Computed values

W monomer at a close-packed step on Au(100) by transition-state theory on r2SCAN+rVV10 (remark: this method missed its lab check on barriers; the adatom is metastable, as it's lower once it enters or rearranges the surface) → rate per path of hopping along the step's foot (25 °C) 4.8 s⁻¹, rate per path of hopping along the step's foot (100 °C) 1100 s⁻¹, rate per path of hopping along the step's foot (250 °C) 590000 s⁻¹, rate per path of hopping along the step's foot (400 °C) 1.9e+07 s⁻¹
single copper adatom at an A-type step, with its square microfacet, on Pd(111) by transition-state theory on r2SCAN+rVV10 with PBEsol's prefactor (remark: this method missed its lab check on barriers; the slab's magnetism may be an artefact) → rate per path of hopping along the step's foot (25 °C) 69000 s⁻¹, rate per path of hopping along the step's foot (100 °C) 2.6e+06 s⁻¹, rate per path of hopping along the step's foot (250 °C) 1.6e+08 s⁻¹, rate per path of hopping along the step's foot (400 °C) 1.6e+09 s⁻¹
a single Ni adatom at an A step (with a square microfacet) of Hf(0001) by transition-state theory on r2SCAN+rVV10 with PBEsol's prefactor (remark: this method missed its lab check on barriers; the slab's magnetism may be an artefact) → rate per path of hopping along the step's foot (25 °C) 4.6 s⁻¹, rate per path of hopping along the step's foot (100 °C) 1100 s⁻¹, rate per path of hopping along the step's foot (250 °C) 620000 s⁻¹, rate per path of hopping along the step's foot (400 °C) 2e+07 s⁻¹
Sb monomer at a close-packed step on V(110) by transition-state theory on RPBE with PBEsol's prefactor (remark: the same calculation in r2SCAN+rVV10 missed its lab check on barriers) → rate per path of hopping along the step's foot (25 °C) 1.4e+06 s⁻¹, rate per path of hopping along the step's foot (100 °C) 2.5e+07 s⁻¹, rate per path of hopping along the step's foot (250 °C) 6.6e+08 s⁻¹, rate per path of hopping along the step's foot (400 °C) 4e+09 s⁻¹
Bi monomer at a close-packed step on Al(100) by transition-state theory on PBEsol with r2SCAN+rVV10's prefactor (remark: the same calculation in r2SCAN+rVV10 missed its lab check on barriers) → rate per path of hopping along the step's foot (25 °C) 2.2e+06 s⁻¹, rate per path of hopping along the step's foot (100 °C) 3.4e+07 s⁻¹, rate per path of hopping along the step's foot (250 °C) 7.5e+08 s⁻¹, rate per path of hopping along the step's foot (400 °C) 4.1e+09 s⁻¹
single bismuth adatom at an A-type step, with its square microfacet, on Pt(111) by transition-state theory on r2SCAN+rVV10 with PBEsol's prefactor (remark: this method missed its lab check on barriers; the slab's magnetism may be an artefact) → rate per path of hopping along the step's foot (25 °C) 2400 s⁻¹, rate per path of hopping along the step's foot (100 °C) 150000 s⁻¹, rate per path of hopping along the step's foot (250 °C) 1.7e+07 s⁻¹, rate per path of hopping along the step's foot (400 °C) 2.2e+08 s⁻¹
single adsorbed Ru atom at a B step on Ru(0001) with a triangular microfacet and an ordered Si in every third edge site by transition-state theory on r2SCAN+rVV10 with PBEsol's prefactor (remark: this method missed its lab check on barriers; the program warned about an electronic state; functionals disagree on its spin; the slab's magnetism may be an artefact; the added element's arrangement is assumed) → rate per path of hopping along the step's foot (25 °C) 1.5 s⁻¹, rate per path of hopping along the step's foot (100 °C) 400 s⁻¹, rate per path of hopping along the step's foot (250 °C) 230000 s⁻¹, rate per path of hopping along the step's foot (400 °C) 7.6e+06 s⁻¹
a single Pt adatom at a B step (with a triangular microfacet) of Co(0001) by transition-state theory on RPBE (remark: the same calculation in r2SCAN+rVV10 missed its lab check on barriers; the adatom is metastable, as it's lower once it enters or rearranges the surface) → rate per path of hopping along the step's foot (25 °C) 11000 s⁻¹, rate per path of hopping along the step's foot (100 °C) 460000 s⁻¹, rate per path of hopping along the step's foot (250 °C) 3.3e+07 s⁻¹, rate per path of hopping along the step's foot (400 °C) 3.6e+08 s⁻¹
single indium adatom at an A-type step, with its square microfacet, on Rh(111) by transition-state theory on RPBE with PBEsol's prefactor (remark: the same calculation in r2SCAN+rVV10 missed its lab check on barriers) → rate per path of hopping along the step's foot (25 °C) 1.8e+07 s⁻¹, rate per path of hopping along the step's foot (100 °C) 1.9e+08 s⁻¹, rate per path of hopping along the step's foot (250 °C) 3e+09 s⁻¹, rate per path of hopping along the step's foot (400 °C) 1.4e+10 s⁻¹
Pt monomer at a close-packed step on Nb(110) by transition-state theory on PBEsol (remark: the same calculation in r2SCAN+rVV10 missed its lab check on barriers) → rate per path of hopping along the step's foot (25 °C) 660 s⁻¹, rate per path of hopping along the step's foot (100 °C) 51000 s⁻¹, rate per path of hopping along the step's foot (250 °C) 7.3e+06 s⁻¹, rate per path of hopping along the step's foot (400 °C) 1.1e+08 s⁻¹
isolated Ti adatom at the B-type step (triangular microfacet) on Cu(111) by transition-state theory on r2SCAN+rVV10 (remark: this method missed its lab check on barriers) → rate per path of hopping along the step's foot (25 °C) 2.1e+08 s⁻¹, rate per path of hopping along the step's foot (100 °C) 1.4e+09 s⁻¹, rate per path of hopping along the step's foot (250 °C) 1.3e+10 s⁻¹, rate per path of hopping along the step's foot (400 °C) 4.2e+10 s⁻¹
a single In adatom at a close-packed step of Ta(110) by transition-state theory on r2SCAN+rVV10 with PBEsol's prefactor (remark: this method missed its lab check on barriers; the slab's magnetism may be an artefact) → rate per path of hopping along the step's foot (25 °C) 8.1e+07 s⁻¹, rate per path of hopping along the step's foot (100 °C) 6e+08 s⁻¹, rate per path of hopping along the step's foot (250 °C) 5.9e+09 s⁻¹, rate per path of hopping along the step's foot (400 °C) 2.1e+10 s⁻¹
single gold adatom at an A-type step, with its square microfacet, on Ag(111) by transition-state theory on RPBE with r2SCAN+rVV10's prefactor (remark: the same calculation in r2SCAN+rVV10 missed its lab check on barriers) → rate per path of hopping along the step's foot (25 °C) 4.9e+07 s⁻¹, rate per path of hopping along the step's foot (100 °C) 4.2e+08 s⁻¹, rate per path of hopping along the step's foot (250 °C) 4.9e+09 s⁻¹, rate per path of hopping along the step's foot (400 °C) 1.9e+10 s⁻¹
a single Sn adatom at an A step (with a square microfacet) of Re(0001) by transition-state theory on PBEsol with r2SCAN+rVV10's prefactor (remark: the same calculation in r2SCAN+rVV10 missed its lab check on barriers) → rate per path of hopping along the step's foot (25 °C) 410 s⁻¹, rate per path of hopping along the step's foot (100 °C) 39000 s⁻¹, rate per path of hopping along the step's foot (250 °C) 6.8e+06 s⁻¹, rate per path of hopping along the step's foot (400 °C) 1.2e+08 s⁻¹
a single Sn adatom at an A step (with a square microfacet) of Os(0001) by transition-state theory on r2SCAN+rVV10 (remark: this method missed its lab check on barriers) → rate per path of hopping along the step's foot (25 °C) 75 s⁻¹, rate per path of hopping along the step's foot (100 °C) 10000 s⁻¹, rate per path of hopping along the step's foot (250 °C) 2.8e+06 s⁻¹, rate per path of hopping along the step's foot (400 °C) 6.2e+07 s⁻¹